Simulation summary

| Formula | Symmetry | System | Functional | Defect formation energy [eV] |
|---|---|---|---|---|
| GaAl4Sb5 (gallium aluminum antimonide) | R3m | neutral antisite Ga on the Al sublattice (site 2 of 4), 40-atom cell, from the pure elements | GGA-PBEsol | 0.0 |
| Ag2CeYSe4 (silver cerium yttrium selenide) | C2/m | neutral Ag monovacancy, 32-atom cell, from the pure elements | MACE-MPA-0 (machine-learned potential) | -0.6 |